According to r²SCAN, V₃S₂ (I4/mmm) has a density of states N(E) averaged over approximately EF ± 0.2 eV of 0.666 states/eV per atom.
At the LDA level, Sn₂CuIn (P4/mmm) shows a density of states N(E) averaged over approximately EF ± 0.2 eV of 0.409 states/eV per atom.
At the HSE12s level, IrB (P6₃/mmc) shows a density of states N(E) averaged over approximately EF ± 0.2 eV of 0.116 states/eV per atom.
According to HISS, Ba2AgCuAl6 (R-3m) has a density of states N(E) averaged over approximately EF ± 0.2 eV of 0.280 states/eV per atom.
At the rev-vdW-DF2 level, Zr2SSe2Te (Cm) (-1.5% uniaxial strain along [010], other dimensions held) shows a density of states N(E) averaged over approximately EF ± 0.2 eV of 0.144 states/eV per atom, a strain energy Es of 1.935 meV atom⁻¹ and a uniaxial stress (+ tensile, − compressive) of -1.446 GPa.
According to vdW-DF3-opt1, MoNi (Pmma) has a density of states N(E) averaged over approximately EF ± 0.2 eV of 0.871 states/eV per atom and a mean Fermi velocity ⟨vF⟩ of 3.487 10⁵ m/s.
At the HSE06 level, Hf3Mn2Pd (P4/mmm) shows a density of states N(E) averaged over approximately EF ± 0.2 eV of 0.185 states/eV per atom.
At the SOGGA level, CaAg₄P₂ (Cmmm) shows a density of states N(E) averaged over approximately EF ± 0.2 eV of 0.243 states/eV per atom.
At the r²SCAN level, ordered Sn₀.₂₅Si₀.₂₅Ge₀.₅ (Pm) (uniaxial strain ∥ [010]: +2%, transverse dimensions constant) shows a density of states N(E) averaged over approximately EF ± 0.2 eV of 0.025 states/eV per atom, a strain energy Es of 3.922 meV atom⁻¹ and a uniaxial stress (+ tensile, − compressive) of 2.439 GPa.
At the PBEsol level, TaMoIr₂ (Cmmm) shows a density of states N(E) averaged over approximately EF ± 0.2 eV of 0.747 states/eV per atom, a mean Fermi velocity ⟨vF⟩ of 5.395 10⁵ m/s, a Voigt–Reuss–Hill shear modulus of 157.7 GPa, a Young's modulus (Voigt–Reuss–Hill average) of 406.1 GPa, an orientationally averaged unscreened plasma frequency of 7.167 eV and a directionally averaged resistivity–mean free path product of 6.678 10⁻¹⁶ Ω m².
According to PBEsol, InGa₃NAs₃ (Amm2) has a density of states N(E) averaged over approximately EF ± 0.2 eV of 0.228 states/eV per atom.
According to HSE06, TaNb₃AsBi₃ (Pmm2) ([010] axis strained uniaxially by +2.4%) has a density of states N(E) averaged over approximately EF ± 0.2 eV of 0.215 states/eV per atom, a strain energy Es of 4.314 meV atom⁻¹ and a uniaxial stress (+ tensile, − compressive) of 2.641 GPa.
At the PBEsol level, MgMo₄AlC₂ (P6̄m2) shows a density of states N(E) averaged over approximately EF ± 0.2 eV of 0.551 states/eV per atom, a Voigt–Reuss–Hill shear modulus of 113.4 GPa, a Young's modulus (Voigt–Reuss–Hill average) of 278.9 GPa, an elastic stiffness coefficient c11 of 328.4 GPa, an elastic stiffness coefficient c12 of 82.55 GPa and an elastic stiffness coefficient c13 of 111.5 GPa.
At the r²SCAN level, Sc3FeO (Pm-3m) (-1.5% biaxial strain in the (111) plane, other dimensions held) shows a density of states N(E) averaged over approximately EF ± 0.2 eV of 0.917 states/eV per atom, a spin polarization near the Fermi level of 40.18 %, a maximum site-projected spin moment of 2.815 Bohr magnetons, a strain energy Es of 5.952 meV atom⁻¹ and a mean in-plane stress σ∥ (positive = tensile) of -4.078 GPa.
At the PBEsol level, BaPtCd₃ (I4mm) shows a density of states N(E) averaged over approximately EF ± 0.2 eV of 0.491 states/eV per atom.
At the r2SCAN-L level, kotulskite (PdTe) (P6₃/mmc) shows a density of states N(E) averaged over approximately EF ± 0.2 eV of 0.555 states/eV per atom and a mean Fermi velocity ⟨vF⟩ of 5.352 10⁵ m/s.
According to BEEF-vdW, Ni2CuSn (P63/mmc) has a density of states N(E) averaged over approximately EF ± 0.2 eV of 0.645 states/eV per atom.
According to LDA, AgSnBi (F4̄3m) has a density of states N(E) averaged over approximately EF ± 0.2 eV of 0.345 states/eV per atom, a mean Fermi velocity ⟨vF⟩ of 6.279 10⁵ m/s, a Voigt–Reuss–Hill shear modulus of 7.55 GPa, a Young's modulus (Voigt–Reuss–Hill average) of 21.88 GPa, an elastic stiffness coefficient c11 of 95.60 GPa and an elastic stiffness coefficient c12 of 59.20 GPa.
According to LDA, MgPd₅ (Cmmm) has a density of states N(E) averaged over approximately EF ± 0.2 eV of 1.004 states/eV per atom.
At the r²SCAN level, SrAgGaN (P4/nmm) (in the SrCuGaN lattice) (remark: doubtful) shows a density of states N(E) averaged over approximately EF ± 0.2 eV of 0.214 states/eV per atom.
At the PBEsol level, ScZrRuFe (F4̄3m) (-1.5% (001) biaxial strain) shows a density of states N(E) averaged over approximately EF ± 0.2 eV of 0.710 states/eV per atom, a mean Fermi velocity ⟨vF⟩ of 4.141 10⁵ m/s, a strain energy Es of 7.586 meV atom⁻¹ and a mean in-plane stress σ∥ (positive = tensile) of -5.358 GPa.
At the WC level, Nb2W2RuC5 (P3m1) shows a density of states N(E) averaged over approximately EF ± 0.2 eV of 0.362 states/eV per atom.
At the optB88-vdW level, YAu₅ (P6̄2m) (remark: doubtful: the average over energy may be far from the value at the Fermi level itself, and can even change the other way) shows a density of states N(E) averaged over approximately EF ± 0.2 eV of 0.451 states/eV per atom.
At the HSEsol level, NiSn (P6₃/mmc) ([0001] axis strained uniaxially by +1.5%) shows a density of states N(E) averaged over approximately EF ± 0.2 eV of 0.388 states/eV per atom, a mean Fermi velocity ⟨vF⟩ of 9.439 10⁵ m/s, a strain energy Es of 1.697 meV atom⁻¹ and a uniaxial stress (+ tensile, − compressive) of 2.089 GPa.
At the SOGGA11 level, TiZr₂Si₂ (P4/mbm) (in the TiTa₂Si₂ lattice) shows a density of states N(E) averaged over approximately EF ± 0.2 eV of 0.942 states/eV per atom.
At the HISS level, Ca₂Pd₂Mg (Immm) shows a density of states N(E) averaged over approximately EF ± 0.2 eV of 0.336 states/eV per atom.
At the r2SCAN+rVV10 level, B2 CoSi (+4.5% [001]/[110] shear strain) shows a density of states N(E) averaged over approximately EF ± 0.2 eV of 0.539 states/eV per atom, a mean Fermi velocity ⟨vF⟩ of 2.453 10⁵ m/s, a spin polarization near the Fermi level of -67.52 %, a maximum site-projected spin moment of 0.943 Bohr magnetons, a strain energy Es of 6.841 meV atom⁻¹ and a tangential stress of 4.759 GPa.
At the SCAN level, La2InGe (P4/mmm) shows a density of states N(E) averaged over approximately EF ± 0.2 eV of 0.686 states/eV per atom.
According to LDA, ZrPtZn2 (Cmcm) has a density of states N(E) averaged over approximately EF ± 0.2 eV of 0.346 states/eV per atom.
According to HSE06, HfZrZnIn (I4/mmm) (external pressure of 15 GPa) has a density of states N(E) averaged over approximately EF ± 0.2 eV of 0.560 states/eV per atom.
At the WC level, BaYTe₂ (P4/mmm) shows a density of states N(E) averaged over approximately EF ± 0.2 eV of 0.460 states/eV per atom and a mean Fermi velocity ⟨vF⟩ of 5.959 10⁵ m/s.
At the optB88-vdW level, ZrSeTe (P6₃mc) shows a density of states N(E) averaged over approximately EF ± 0.2 eV of 0.251 states/eV per atom.